According to PET-MAD-S 1.6 (machine-learned potential), orthorhombic Mo5Ta3 (Fmmm) (remark: without LO-TO splitting) has a highest optical phonon frequency at Γ of 229 cm-1.